| Crystal | Space group | Case | Method | Remark | Energy of the effective phonon mode at charge +1, 1D configuration coordinate for the +1/0 transition [meV] | Energy of the effective phonon mode at charge 0, 1D configuration coordinate for the +1/0 transition [meV] |
|---|---|---|---|---|---|---|
| monoclinic hafnium oxide | #14 | (H(i)–Mg(Hf)) defect complex, N↑ − N↓ equivalent to 0 μB at q = +1 and 1 μB at q = 0 | DD-r2SCAN | one charge is never the lowest (negative U); one vibration describes it poorly; such values missed their lab check | 76 | 28 |